compound & symmetry & system & measured & functional & theoretical energy band gap [eV] \\
\hline
ScGaAl$_{2}$N$_{4}$ & Pmm2 & +3% biaxial strain parallel to (001) & - & vdW-DF2 & 2.8 \\
BaCu$_{2}$HfS$_{4}$ & I222 & -1.2% uniaxial deformation along [100] & - & AM05 & 1.3 \\
Ca2Co4Si2GeSb & Amm2 & - & - & HSE & 0.0 \\
rock-salt SnTe & Fm-3m & - & band gap = 0.18 eV (NaCl type, 300 K) & HSE & 0.3 \\
Fe$_{2}$Pt & Cmmm & constrained to the Fe$_{2}$Co lattice & - & HISS & 0.0 \\
cubic SrF2 & Fm-3m & started as fluorite & - & r²SCAN & 7.6 \\
PbMgSnTe3 & Imm2 & - & - & mBEEF & 0.2 \\
Ti$_{3}$NbAl$_{2}$ & P-3m1 & - & - & HSE & 0.0 \\
Li6S2Se & I4/mmm & - & - & optB88-vdW & 3.2 \\
Mo$_{2}$W$_{2}$Se$_{3}$S$_{5}$ & Cm & - & - & DD-r2SCANH & 1.4 \\
ordered Zn$_{0.5}$Hg$_{0.5}$Se & Cm & +2% uniaxial deformation along [001] & - & TPSSh & 0.7 \\
BeCdO$_{2}$ & P-4m2 & - & - & WC & 0.9 \\
Ge2MnSe4 & R-3m & - & - & HSE & 0.0 \\
SrBi$_{2}$HfO$_{6}$ & R3 & - & - & HSE & 4.3 \\
La6P2Se3S & C2 & - & - & LDA & 0.0 \\
MgZn$_{2}$S$_{3}$ & P3m1 & +1% equibiaxial strain in (0001), other strain components zero & - & DD-r2SCANH & 4.1 \\
InAu2ZnAl & P3m1 & - & - & HSE & 0.0 \\
Ba$_{2}$BiSbO$_{6}$ & R-3 & +1% biaxial strain parallel to (0001) & - & GGA-PBEsol & 1.9 \\
GaAl$_{6}$Sb$_{7}$ & R3m & - & - & PBEsol+D3(BJ) & 0.8 \\
Cs$_{2}$Sn$_{2}$Br$_{3}$Cl$_{2}$I & Amm2 & - & - & r²SCAN & 0.9 \\
NaLi3O2 & P-4m2 & - & - & HSEsol & 5.4 \\
CaPb$_{4}$Se$_{3}$S$_{2}$ & Cm & - & - & sX-LDA & 1.2 \\
In3N2P & P3m1 & +2% uniaxial strain along [11-20] & - & r2SCAN+D4 & 0.0 \\
ZnTiO$_{3}$ & P-1 & +2% equibiaxial strain in (001), other strain components zero & unstrained ZnTiO3 (R-3): band gap = 3.1 eV & HSEsol & 4.9 \\